Computed values

According to optB86b-vdW on r²SCAN geometries, Co migration by the vacancy mechanism in NiAl (Pm-3m) (on Ni's site, paired with a vacancy of Ni) (remark: not checked against measurements) has a solute-vacancy binding energy (positive if they attract) of 0.01 eV.